Calculated properties

When C11H15Cl2NO6 in P-1 is calculated with hybrid DFT (HSE06), the computed band gap is 2.37 eV.

We ran hybrid DFT (HSE06) on triclinic CoAgF3 in P-1 and found that its computed band gap is 2.79 eV.